Simulation summary

## amorphous In-Zn oxide (In:Zn = 5:1), O atom (bonded to 3 In and 1 Zn; 3.10 Å from the defect) at an O vacancy holding one H (charge +1; as H on metal; the missing O was bonded to 1 In and 2 Zn; nearest metals Zn at 1.8 Å, Zn at 1.9 Å, In at 2.0 Å, In at 3.2 Å and In at 3.7 Å)
r²SCAN results
remark: such values missed their lab check; a learned potential made the glass
¹⁷O QCC (C_Q): 1.51 MHz
EFG asymmetry parameter η: 0.33